DFT results

r²SCAN predicts that Cs2RbTl3I6 [C2/m] has an effective mass of electrons of 0.46 m_0.
HSE gives Rb2UO4 [I4/mmm] an effective mass of electrons of 2.63 m_0.